WC-type ZrSe, (20-21)-oriented surface by PBEsol → E_surf 1.63 J/m^2
tetragonal BeZnTe2 in P-4m2, no. 115, point defect Mo_{Zn} by the study of a defect in HSE06 (with r2SCAN+rVV10's lattice and size correction) → HSE06 donor ionization energy 1.24 eV, HSE06 defect acceptor level above the VBM 1.93 eV, ionisation energy of the defect's deepest level with respect to the nearer band edge (HSE06) 1.24 eV
Hf2ZrN4 in Cmcm by G0W0@r2SCAN (with r2SCAN's spin-orbit coupling added) → calculated min. direct gap (G0W0, incl. SOC) 0.94 eV, calculated minimum direct gap minus fundamental gap from G0W0 with spin-orbit coupling 0.25 eV
Sn2Te5 in C2/m, interstitial Li by the study of a defect (r2SCAN+rVV10, against HSE06's band edges) → defect formation energy E_f (EF at midgap, most favorable chemical potentials) 0.53 eV, ΔEf of the interstitial (EF at mid-gap, μ of the pure element) -1.24 eV
rhombohedral BaAl2O7B2 in R32, no. 155, point defect V_{O}^0 by r²SCAN → change in total supercell magnetisation on introducing a vacancy 0.00 μB
orthorhombic Nb3GaO9 in Pmc21, no. 26 by r²SCAN → mass density 5.21 g cm⁻³, energy relative to the most stable decomposition products 90 meV atom⁻¹, cohesive energy 6.32 eV/atom
cubic Rh4NaAs12 in Im-3, no. 204 by r2SCAN+rVV10 → magnetic moment 0.00 μB/atom
tetragonal MnCu16Ca15O32 in I4/mmm, no. 139 by r2SCAN+U → site magnetic moment (max.) 4.46 μB, μ0M 0.14 T, energetic preference for ferromagnetism over the lowest-lying alternative ordering 2 meV per magnetic atom
tetragonal Zr2Ba3O7 in I4/mmm, no. 139, point defect Cl_{i} by r²SCAN (remark: with one O atom pushed out of its site) → ΔV_rel(Cl_i) 23.0 Å³
Sc3InS6 in I41/amd by r²SCAN → bulk modulus 60 GPa
orthorhombic CuPt2Ti in Pmmn, no. 59 by r²SCAN → formation energy -0.81 eV/atom
rhombohedral In2MgSe2S2 in R-3m, no. 166 by r2SCAN+rVV10 → formation energy of the most stable exchange antisite pair 0.06 eV
orthorhombic Mo2GdCsO8 in Pccm, no. 49 by r²SCAN → mass density 5.13 g cm⁻³, energy relative to the most stable decomposition products -41 meV atom⁻¹, cohesive energy 5.85 eV/atom
cubic Bi8AlNi8Pr7 in F-43m, no. 216 by HSE06 → mass density 9.19 g cm⁻³, energy relative to the most stable decomposition products 86 meV atom⁻¹
tetragonal ordered ZnSe0.8S0.2 in I-4, no. 82 by r²SCAN → mass density 5.08 g cm⁻³, energy relative to the most stable decomposition products 4 meV atom⁻¹, cohesive energy 2.92 eV/atom
Ba2ZnAs2 in Ibam by r²SCAN → magnetic moment 0.00 μB/atom
orthorhombic BaKPSe4 in Pnma, no. 62 by r2SCAN+rVV10 → elongation of the equilibrium crystal shape 1.03, flatness of the Wulff construction 1.131, percentage of total facet area from the dominant form in the equilibrium morphology 42 %, weighted surface energy of the Wulff shape 0.29 J/m^2, formation energy of a 5-nanometer particle -1.138 eV/atom, particle sphericity from the Wulff construction 0.89
monoclinic ScCu2YTe4 in P2/m, no. 10 by HSE06 → calculated min. direct gap 1.30 eV, calculated Eg (with SOC) 0.69 eV, mass density 5.79 g cm⁻³, energy relative to the most stable decomposition products 22 meV atom⁻¹
monoclinic GaKGeS4 in P21, no. 4 by G0W0 with spin-orbit coupling → calculated energy band gap 4.54 eV
LaRhSn in P-62m by r²SCAN → formation energy -0.94 eV/atom
NaGeTe2 in P-1 by r2SCAN+rVV10 → bulk modulus 16 GPa
Mg2GeO4 in Imma, (110) surface by r²SCAN (remark: may be polar) → E_surf 1.80 J/m^2
HfTa4As4 in I4/m by r²SCAN → mass density 11.69 g cm⁻³, energy relative to the most stable decomposition products 138 meV atom⁻¹, cohesive energy 6.09 eV/atom, D(EF) 0.41 per eV per atom
monoclinic BiSe2 in C2/m, no. 12 by r2SCAN, over all directions → conduction-band effective mass 0.30 m₀